Calculated properties

At the HSE06 level, a nanosheet of Al1 Br4 Li1 (lattice parameters set to LiAlCl4 values) shows an electron affinity χ of 3.2 eV.

According to HSE06@PBE, a nanosheet of Ga1 In5 Se6 (remark: doubtful) has an electron affinity χ of 4.1 eV.